Calculated properties

rhombohedral ULa6O12 in R-3, +1% biaxial strain in the (0001) plane; DFT-r2SCAN; m_h* (harmonic average over directions) 3.321 mₑ; strain energy per atom 2.413 meV per atom; average in-plane stress (tensile positive) 2.302 GPa